DFT results

Q: What does PBEsol on HSE06 geometries give for Sc incorporated on the Si sublattice adjacent to Sc incorporated on the Si sublattice (ScSi–ScSi) in 4H-silicon carbide (4H polytype, charge -1, spin 1/2, on the quasi-cubic site of Si and the quasi-cubic site of Si, about C1 symmetry, nucleus: C with 2 Si at 1.81 to 1.82 Å and 2 Sc at 2.09 to 2.12 Å, with the most spin)?
A: The isotropic ¹³C hyperfine coupling a is 18.7 MHz, the axial ¹³C hyperfine coupling b (A∥ = a + 2b) is 29.3 MHz and the net spin on the atom (in its Voronoi cell) is 0.321 electrons.